DFT results

According to DFT-HSE06, Ga1 In3 Se2 Te2 in F222, orthorhombic ([001] axis strained uniaxially by +2%) has a computed lowest direct band-gap energy E_dir of 0.427 eV.